Simulation summary

Within ωB97M-V//ωB97X-D3(BJ), gaseous HfCp2 (name: bis(cyclopentadienyl)hafnium) (remark: a ground state's spin is unsure; more diffuse functions might bind the anion more) is found to have a ΔE for anion relaxation from the neutral equilibrium structure of -0.01 eV.

Within r2SCAN ΔSCF, a Zn atom (with a share of the trapped electrons; neighbours O at 1.91, 2.04 and 2.12 Å; nearest metal In at 2.48 Å; 2.24 Å from the defect) at interstitial H (charge -1; as a hydroxyl; nearest metals Zn at 2.2 Å, Zn at 2.4 Å, In at 2.8 Å, Ga at 2.9 Å and Zn at 3.1 Å) in amorphous InGaZnO4 (a-InGaZnO4) (remark: not checked against measurements; a learned potential made the glass; metals trap two of the electrons, and in HSE06 such forms are almost never as stable as charge +1; includes a lasting rearrangement of the glass; without the cell's charged background, about 0.2 eV higher per unit of positive charge) is found to have a Zn 2p core-level shift (CLS) from the mean Zn binding energy in the pristine film of 0.00 eV.

the gas-phase dissociative electron attachment e⁻ + Pd(allyl)H → PdH + allyl⁻ was studied in B2GP-PLYP-D3(BJ)//ωB97X-D3(BJ) (remark: not checked against measurements), where its 0 K thermochemical threshold energy equals 1.90 eV.

Within ωB97M(2)//PBE0-D3(BJ), the gas-phase reaction S(OEt)2 → SH(OEt) + MeCHO (remark: not checked against measurements) is found to have a single-step barrier height in enthalpy at 298 K of 220.7 kJ mol⁻¹.

Within RPBE//r2SCAN+rVV10, the reaction Ti(CH3)* + F* + CH4(g) → Ti(CH3)2* + HF(g) at a top Ti atom (originally bonded to 4 O and 2 F) on fluorinated anatase TiO2(101), with 10.3 F per nm² (1.16 nm² cell) (remark: not checked against measurements; a state may be metastable) is found to have a ΔE_uptake of the ligand of 2.81 eV.

Within r2SCAN, an O atom (bonded to 3 In and 1 Zn; 3.69 Å from the defect) at interstitial H (charge +1; as a hydroxyl; nearest metals Zn at 2.3 Å, Zn at 2.4 Å, Zn at 2.4 Å, Zn at 2.6 Å and Zn at 2.6 Å) in In-Zn-O in the amorphous phase (In:Zn at. ratio 1:3) (remark: not checked against measurements; a learned potential made the glass; without the cell's charged background, about 0.2 eV higher per unit of positive charge; with the core hole its sign may differ) is found to have an initial-state chemical shift of the O 1s binding energy from its mean in the defect-free film of 0.09 eV and an O 1s binding energy shift without final-state effects, relative to the same atom in the absence of the defect of 0.12 eV.

The fluorine interstitial (F_{i}) in NiSi in Pnma (another low site, F takes a site of Si and pushes that atom out, F next to 1 Si and 2 Ni, host Si displaced off the lattice sites, 0.64 Å from the nearest ideal Si site) was studied in r2SCAN+rVV10 on rescaled r2SCAN geometries (remark: not checked against measurements), where its relative energy (above r2SCAN's most stable site, which has F next to 1 Si and 2 Ni, host Si displaced off the lattice sites; without zero-point energy) equals 0.14 eV.

the gas-phase reaction Zr(NHtBu)4 → Zr(NH2)(NHtBu)3 + Me2C=CH2 was studied in transition-state theory on ωB97M-V//PBE0-D3(BJ) (remark: not checked against measurements), where its common logarithm of the unimolecular rate coefficient in the high-pressure limit (s⁻¹), 200 °C equals -17.8, its common logarithm of the unimolecular rate coefficient in the high-pressure limit (s⁻¹), 300 °C equals -12.3 and its common logarithm of the unimolecular rate coefficient in the high-pressure limit (s⁻¹), 400 °C equals -8.5.